First-principles data

GW (G₀W₀@r2SCAN) run on BaS3O9 in Imm2 finished: theoretical E_gap = 6.89 eV
r2SCAN+U run on MgMnGe2O6 in P-3m1 finished: E_form = -2.05 eV atom⁻¹